Calculated properties

When Hg on Ti's site in tetragonal SrTiO3 (space group I4/mcm) (charge -1, spin 1/2, about C1 symmetry, nucleus: O with 1 Ti at 1.91 Å, 1 Hg at 2.09 Å and 4 Sr at 2.56 to 3.04 Å, 2.09 Å from the atom with the most spin, mean of 2 alike) is calculated with DD-PBE0 on HSE06 geometries (remark: this charge is never the stable one; some of the distortion may be the host's own), the ¹⁷O A$_{iso}$ is -49.6 MHz, the anisotropic ¹⁷O hyperfine coupling constant b (A∥ = a + 2b) is -27.8 MHz, the nuclear quadrupole coupling constant of ¹⁷O is -6.26 MHz and the N↑ − N↓ in the atom's Voronoi cell is 0.166 electrons.